Computed values

NaBaAgSnTe2S2 (space group C2) | DFT-r2SCAN (remark: doubtful: the cell and its end members may not have kept one structure) | mixing enthalpy with respect to I-4 NaBaAgSnS4 and I-4 NaBaAgSnTe4 17.45 meV atom⁻¹